Simulation summary

Within r²SCAN+rVV10, an F atom (bonded to Zr of the surface; accepting an H bond from O; one of 2 alike) of reacted F2 (split into 2 × F (on Zr)) on hydroxylated monoclinic ZrO2(-111) surface (4.5 bridging OH/nm²) (coverage 0.75 per nm²) (remark: other products may be lower) is found to have a F–Zr bond length to the surface of 1.99 Å, a hydrogen-bond distance to the H of the donor O–H group of 1.89 Å and a height along the surface normal, measured from the adsorbate-free slab's topmost heavy atom of 0.2 Å. Within r²SCAN+rVV10, a surface F atom (bonded to Zr of the adsorbate; 0.3 Å below the adsorbate-free surface's top heavy atom) beside reacted ZrCl4 (split into Cl3FZr (with F from the slab, on F) and Cl (on Si)) on Si(100)-(2×1), with one F on each dimer atom (coverage 0.85 per nm²) (remark: other products may be lower) is found to have a length of the F-Zr bond to the adsorbed species of 1.94 Å.